DFT results

Compound & Method & Remark & Adatom adsorption energy E_ads (gas-phase atom as zero, negative if bound) [eV] \\
\hline
single Ru adatom on the Cu(111) surface whose outermost layer is one-quarter Ga & PBEsol & the same calculation in r2SCAN+rVV10 missed its lab check on metal adatoms; the added element's arrangement is assumed & -4.228 \\
single W adatom on the Ru(0001) surface whose outermost layer is one-quarter Ta & r2SCAN+rVV10 & this method missed its lab check on metal adatoms; the added element's arrangement is assumed & -7.342 \\
a single Ru adatom on Mo(110) with In in a quarter of its top layer & r2SCAN+rVV10 & this method missed its lab check on metal adatoms; the added element's arrangement is assumed & -5.743 \\